Formula  System  Theory  Remark  Quadrupole coupling eQVzz/h of ⁹¹Zr [MHz]  Net spin on the atom (in its Voronoi cell) [electrons]
m-zirconium oxide  defect pair of a Ti-on-Zr substitution and a Si-on-Zr substitution, charge +1, spin 1/2, about C1 symmetry, nucleus: Zr with 7 O at 2.04 to 2.28 Å, 2.18 Å from the atom with the most spin  PBEsol on HSE06 geometries  a lower, rearranged state exists  -30.8  -0.001